First-principles data

PdSeO<sub>4</sub> [No. 15] by PBEsol → volume 15.8 Å^3/atom
Mg<sub>3</sub>BeTe<sub>4</sub> [No. 8] by AM05 → E<sub>f</sub> -0.64 eV/atom
Al<sub>2</sub>ScN<sub>3</sub> [No. 187], uniaxially strained by +0.75% along [1-100] by HSE06 → computed direct band gap 3.706 eV, energy relative to the unstrained structure 0.221 meV atom⁻¹, uniaxial tensile stress (negative in compression) 1.311 GPa
AgNa<sub>3</sub>Br<sub>3</sub>I [No. 221] by SG4 → conduction-band effective mass 0.26 m_0